1. WS2 monolayer, recoil ejection of S from the surface, kick 50° from the outward normal at a random open azimuth to the S atom, which has 3 S-W bonds to the surface and is outermost, 1.39 nm² cell at 0 K: r2SCAN molecular dynamics (remark: not checked against measurements) outward kinetic energy of the emitted sulfur atom far from the surface, estimated for a recoil of 11.04 eV 1.11 eV, outward kinetic energy of the emitted sulfur atom far from the surface, estimated for a recoil of 14.13 eV 2.88 eV